Compound	Space group	Theory	Result
Au4Hf	#87	DFT-r2SCAN	nearest neighbours (Au–Au) 2.85 Å; nearest neighbours (Hf–Au) 2.90 Å
GeIr2La	#141	DFT-r2SCAN	nearest neighbours (Ir–Ge) 2.48 Å; nearest neighbours (La–Ir) 3.16 Å